PBEsol predicts that Ni2AgSn4 (R-3m) has a density of states within about 0.4 eV of the Fermi level of 0.372 states/eV per atom.
LDA predicts that a neutral native Si interstitial (Siᵢ) in Hf₄SiN₃ (P6₃/mmc) (48-atom cell) has a density of states within about 0.4 eV of the Fermi level of 0.366 states/eV per atom.
r2SCAN+SOC predicts that a neutral Zn antisite on the Ge site (Zn_Ge) in CaZnGe (P6₃/mmc) (24-atom cell) has a density of states within about 0.4 eV of the Fermi level of 0.248 states/eV per atom.
TM predicts that a neutral Mo vacancy (V_Mo) (next to 12 Fe and 4 Mo) in ScMo₃Fe₈ (P3m1) (36-atom cell) (remark: doubtful) has a density of states within about 0.4 eV of the Fermi level of 1.148 states/eV per atom, a spin polarisation near the Fermi level of -1.99 %, a net spin moment of the cell of 2.115 μB and a largest spin moment on one atom of 2.127 μB.
r²SCAN predicts that a neutral Au vacancy (site 3 of 5) in Ca4Au5Si3 (Cm) (36-atom cell) (remark: doubtful: the average over energy may be far from the value at the Fermi level itself, and can even change the other way) has a density of states within about 0.4 eV of the Fermi level of 0.308 states/eV per atom.
r²SCAN gives Ti₃Ga (Pm3̄n) a density of states within about 0.4 eV of the Fermi level of 1.252 states/eV per atom.
r²SCAN gives a substitutional Si impurity at the Ge site (Si_Ge) (site 3 of 3) in ZrCo₆Ge₆ (Immm) (1 in 12) a density of states within about 0.4 eV of the Fermi level of 0.590 states/eV per atom.
r2SCAN+SOC predicts that a substitutional S impurity at the Se site (S_Se) in Ti₅Se₄ (I4/m) (1 in 12) has a density of states within about 0.4 eV of the Fermi level of 0.742 states/eV per atom.
MS-PBEl predicts that RuIr₅ (Cmmm) has a density of states within about 0.4 eV of the Fermi level of 0.856 states/eV per atom.
PBEsol gives a substitutional Ge impurity (Ge_Al) in hcp Al (1.39% Ge) (remark: doubtful) a density of states within about 0.4 eV of the Fermi level of 0.479 states/eV per atom.
LDA gives a neutral Li vacancy (V_Li) in LiPtIn₂ (Fm3̄m) (32-atom cell) a density of states within about 0.4 eV of the Fermi level of 0.259 states/eV per atom.
r²SCAN gives Sb₃AsAg₄Se₈ (R3̄m) a density of states within about 0.4 eV of the Fermi level of 0.141 states/eV per atom and an energy of mixing from SbAgSe2 and AsAgSe2 in the R-3m structure of 8.059 meV/atom.